Crystal  Space group  System  Theory  Remark  Result
Nb2SnC MAX phase  P63/mmc  (10-10) top surface, current along [-12-10], single crystal with fully diffuse surfaces  r2SCAN + a Boltzmann size-effect model  not checked against measurements; its bulk resistivity comes from a calculation that missed its lab check  thin-film resistivity at 295 K (5 nm thick) 24.6 μΩ cm; thin-film resistivity at 295 K (10 nm thick) 19.2 μΩ cm; thin-film resistivity at 295 K (20 nm thick) 16.5 μΩ cm
B2 nickel monoaluminide  Pm-3m  Au_{Ni} center  DFT-PBEsol  not checked against measurements  change in formation energy at a hydrostatic volume change of -1.5% 142 meV; change in formation energy at a hydrostatic volume change of +1.5% -136 meV; change in formation energy at -2% biaxial strain in the (001) plane 132 meV; change in formation energy at +2% biaxial strain in the (001) plane -126 meV; change in formation energy at -1% strain under uniaxial stress along [100] 19 meV; change in formation energy at +1% strain under uniaxial stress along [100] -20 meV
a-In-Zn-O (cation ratio In:Zn = 5:1)  -  In atom (bonded to 6 O; 3.90 Å from the defect) at an O vacancy (charge +2; the missing O was bonded to 4 In and 1 Zn; nearest metals Zn at 2.2 Å, In at 2.5 Å, In at 2.6 Å, In at 2.7 Å and In at 2.8 Å)  DFT-r2SCAN  not checked against measurements; a learned potential made the glass; without the cell's charged background, about 0.2 eV higher per unit of positive charge; with the core hole its sign may differ  initial-state In 1s binding-energy shift (relative to its element's mean in the defect-free film) 0.34 eV; initial-state In 1s binding-energy shift (relative to the same atom without the defect) 0.20 eV
α-cristobalite SiO2(101) with 4.9 single silanols per nm²  -  surface O atom (bonded to Si, and to Hf of the adsorbate; 0.3 Å below the adsorbate-free surface's top heavy atom) beside the adsorbed product of the step O-HfBr3* + NH3 → O-HfBr2(NH2)* + HBr (earlier: HfBr4 binds at O-H and loses Br as HBr), coverage 0.61 per nm²  r2SCAN ΔSCF on r2SCAN+rVV10 geometries  its lab check passed, but had no case like this; the product may have lower forms  core-level O 1s binding energy (from the vacuum level of the adsorbate-free surface, calibrated to one measured line) 537.15 eV; core-level O 1s binding-energy shift (relative to the substrate's own line) -0.83 eV; initial-state part of the O 1s shift (relative to the substrate's own line) -0.15 eV; final-state (screening) part of the O 1s shift (relative to the substrate's own line) -0.68 eV
bare TiN(100) slab  -  GaCl3 adsorbed, 1.16 nm² supercell  transition-state theory on r2SCAN+rVV10  not checked against measurements; the adsorbed molecule has a nearly broken bond  Arrhenius activation energy of molecular desorption (250 °C) 3.31 eV; log10 of the prefactor of molecular desorption in s⁻¹ (250 °C) 16.2; log10 of the rate constant of molecular desorption in s⁻¹ (150 °C) -23.3; log10 of the rate constant of molecular desorption in s⁻¹ (250 °C) -15.7; log10 of the rate constant of molecular desorption in s⁻¹ (350 °C) -10.6; log10 of the rate constant of molecular desorption in s⁻¹ (450 °C) -7.0
loss of I⁺ from gas-phase GaH2I⁺ leaving neutral GaH2  -  -  ωB97M-V//ωB97X-D3(BJ)  not checked against measurements  dissociation energy at 0 K 4.31 eV
an isolated pair of neutral N and Cs atoms  -  lowest electronic state found, relative to the separate atoms  scalar-relativistic CCSD(T)  not checked against measurements  interaction energy (1.1 Å apart) 42.84 eV; interaction energy (1.2 Å apart) 25.77 eV; interaction energy (1.3 Å apart) 15.34 eV; interaction energy (1.4 Å apart) 9.052 eV; interaction energy (1.5 Å apart) 5.298 eV; interaction energy (1.6 Å apart) 3.080 eV
PtAl  P2_13  freestanding 1.03 nm (110) film, 18-atomic-layer slab, Al-terminated on both sides, unrelaxed spacing of 0.65 Å to the subsurface Al/Pt layer, T = 300 K, transport along [1-10]  PBEsol on rescaled r2SCAN geometries  not checked against measurements  ballistic conductance per width (Fermi level shifted by -0.2 eV) 6.00 G₀/nm; ballistic conductance per width (Fermi level shifted by -0.1 eV) 5.77 G₀/nm; ballistic conductance per width (Fermi level shifted by +0.1 eV) 5.02 G₀/nm; ballistic conductance per width (Fermi level shifted by +0.2 eV) 4.90 G₀/nm
substitutional Mo at the Si site 3.0 Å below the Co/Si-terminated CoSi(100) surface  -  -  rev-vdW-DF2  -  height of Mo above the clean surface's top atoms -2.95 Å; displacement of Mo from the lattice site 0.05 Å; distance from Mo to the nearest Co 2.40 Å; distance from Mo to the nearest Si 2.68 Å; Bader charge of Mo 0.67 e; largest displacement of a host atom 0.17 Å
conversion of H2O* and O* into 2 OH* on NiSi(111) terminated by both nickel and silicon  -  -  optB88-vdW//rev-vdW-DF2  the same calculation in rev-vdW-DF2 missed its lab check; a lower minimum lies just before the saddle; the top lies below the separated reactants or products  activation barrier from the separately adsorbed reactants -0.24 eV
gaseous W(O)H2  -  name: dihydridooxotungsten  binary-encounter-Bethe (BEB) theory on Hartree-Fock orbitals with an ωB97M-V threshold  not checked against measurements; Hartree-Fock's electronic state may differ from DFT's  total electron-impact ionization cross section at 10 eV 0.0293 Å²; total electron-impact ionization cross section at 12 eV 0.212 Å²; total electron-impact ionization cross section at 15 eV 0.958 Å²; total electron-impact ionization cross section at 20 eV 2.65 Å²; total electron-impact ionization cross section at 30 eV 4.82 Å²; total electron-impact ionization cross section at 50 eV 6.42 Å²
a-Si2N2O with NH2, OH and NH surface densities of 1.7, 3.4 and 3.4 nm⁻²  -  reaction O-H* + Ru(tmm)(CO)3 → O-Ru(CO)3(tmm·H)* (Ru(tmm)(CO)3 = tricarbonyl(trimethylenemethane)ruthenium) at a full inhibitor layer of (dimethylamino)trimethylsilane (bound by SiMe3(NMe2) + H* → SiC3H9* + C2H7N; 2.5 per nm²), less one molecule per cell,, 1.18 nm² supercell  rev-vdW-DF2//r2SCAN+rVV10  not checked against measurements; its edge-sharing tetrahedra may be unusually reactive; one patch of a glass that a learned potential made; the slab has a lower form  transition-state energy (relative to the separated reactants) 1.76 eV; activation barrier (from the adsorbed state) 2.26 eV; shift of the transition-state energy by the inhibitor (inhibited less uninhibited surface, each at its best site) 1.36 eV; reaction energy (from the separated reactants to the adsorbed products) 0.78 eV
amorphous InGaZnO4 of low density (5.53 g/cm³)  -  In atom (with a share of the trapped electrons; neighbours O at 2.06, 2.15 and 2.49 Å; nearest metal Zn at 2.56 Å; 1.89 Å from the defect) at an O vacancy holding one H (charge -1; as H on metal; the missing O was bonded to 1 In and 2 Zn; nearest metals Zn at 1.2 Å, In at 1.9 Å, Zn at 2.1 Å, Ga at 3.1 Å and Zn at 3.7 Å)  HSE06 on r2SCAN geometries  such values missed their lab check, which had only other elements; a learned potential made the glass; metals trap two of the electrons, and in HSE06 such forms are almost never as stable as charge +1; includes a lasting rearrangement of the glass; the sign means little, as η is near 1  quadrupole coupling C_Q of ¹¹⁵In -530 MHz; field-gradient asymmetry η 0.97
clean Ru(0001)  -  reaction [C2H3O2]* + Ru(PhEt)(Et-chd) → [C2H3O2]Ru(PhEt)* + Et-chd (Ru(PhEt)(Et-chd) = (1-ethyl-1,4-cyclohexadiene)(ethylbenzene)ruthenium) at a full inhibitor layer of acetic acid (bound by AcOH → C2H3O2* + ½ H2; 7.6 per nm²), less one molecule per cell,, 1.57 nm² periodic slab, gas held at 10 Pa  transition-state theory on rev-vdW-DF2//r2SCAN+rVV10  not checked against measurements; from a constrained structure, not a true saddle; with estimated vibrations  log10 of the net rate per site in s⁻¹, ignoring competing reactions (150 °C) -26.6; log10 of the net rate per site in s⁻¹, ignoring competing reactions (250 °C) -21.6; log10 of the net rate per site in s⁻¹, ignoring competing reactions (350 °C) -18.1
amorphous In-Ga-Zn-O (In:Ga:Zn = 3:1:1)  -  O atom (bonded to 2 In and 2 Zn at 1.95 to 2.13 Å), pristine structure from quench run 1  r2SCAN with semicore states  such values missed their lab check; a learned potential made the glass; the sign means little, as η is near 1  quadrupole coupling C_Q of ¹⁷O 3.02 MHz
a-In-Zn-O (cation ratio In:Zn = 1:5)  -  Zn atom (bonded to 3 O; to 4 O without the defect; 1.85 Å from the defect) at an O vacancy (charge 0; the missing O was bonded to 4 Zn; nearest metals Zn at 1.5 Å, Zn at 1.8 Å, Zn at 2.0 Å, Zn at 2.4 Å and Zn at 3.2 Å)  DFT-r2SCAN  such values missed their lab check; a learned potential made the glass  quadrupole coupling C_Q of ⁶⁷Zn 18.3 MHz; field-gradient asymmetry η 0.75
the reaction CH3C(CH)(CH3)NH2* → CH3C(C)(CH3)NH2* + H* on Ir(111)  -  -  r2SCAN+rVV10//rev-vdW-DF2  the same calculation in rev-vdW-DF2 missed its lab check  activation barrier from the adsorbed reactant 0.44 eV
electron-impact ion-pair formation from gas-phase RuO2F giving RuO2⁺ and F⁻  -  -  r2SCAN-D4//ωB97X-D3(BJ)  not checked against measurements  thermochemical threshold energy at 0 K 10.96 eV
SiH* → H* + Si* on Ni-terminated δ-Ni2Si(100) (b < a < c setting)  -  -  rev-vdW-DF2  this method missed its lab check  activation barrier from the adsorbed reactant 0.22 eV
Si(100)-(2×1), with one Br on each dimer atom  -  etch step (*Si)SiBr3 → *SiBr + SiBr2(g) (SiBr2 leaving; once the site has reacted with 2 HBr), 1.18 nm² cell  HSE06-D3(BJ)//r2SCAN+rVV10  r2SCAN+rVV10 missed its lab check on barriers; includes the strain of a crowded layer  activation barrier 1.34 eV; reverse barrier (from the adsorbed products) 1.09 eV
hydroxylated monoclinic HfO2(-111) surface (2.3 terminal OH/nm², 2.3 bridging OH/nm²)  -  surface O atom (bonded to Hf, and to Hf of the adsorbate; level with the adsorbate-free surface's top heavy atom) beside the adsorbed product of the step O-H* + O-Hf(NEtMe)3* → (O)2Hf(NEtMe)2* + HNEtMe (earlier: Hf(NEtMe)4 binds at O-H and loses NEtMe as HNEtMe), at a coverage of 0.76/nm²  r2SCAN ΔSCF on r2SCAN+rVV10 geometries  its lab check passed, but had no case like this; the product may have lower forms  core-level O 1s binding energy (from the vacuum level of the adsorbate-free surface, calibrated to one measured line) 534.60 eV; core-level O 1s binding-energy shift (relative to the substrate's own line) -0.60 eV; initial-state part of the O 1s shift (relative to the substrate's own line) -0.66 eV; final-state (screening) part of the O 1s shift (relative to the substrate's own line) 0.06 eV
the third intermediate in the aqueous cleavage of the Si-N bond of Si(NH2)(OH)2-NHSiH3 (a cluster model of silicon nitride) by HF2⁻  -  3 further explicit waters, etchant at 1 mol/L, associative path; at this point: adduct  B3LYP-D4/C-PCM  -  Si-N distance (bond to the leaving group) 2.011 Å; Si-F distance (new bond) 1.656 Å; angle between the new bond and the bond to the leaving group 86 degrees
aqueous conversion of [NbO(OH)(H2O)4]²⁺ (octahedral, singlet) to [NbO(OH)(H2O)5]²⁺ (pentagonal bipyramidal, singlet)  -  mass-balanced with liquid-phase water  ωB97M-V/SMD//B3LYP-D4 with 12 explicit outer waters and a learned potential's vibrations  not checked against measurements; unsure by about 10 kJ/mol  standard Gibbs energy change at 25 °C 32.0 kJ/mol
single Zn impurity in porous organosilicate glass (SiCOH) with methyl groups numbering two-thirds of the Si atoms  -  0 charge state, average over supercells  r2SCAN+rVV10 on r2SCAN geometries  not checked against measurements; the glass is a bond-switching model  barrier to migrate 10 Å from its lowest site 0.10 eV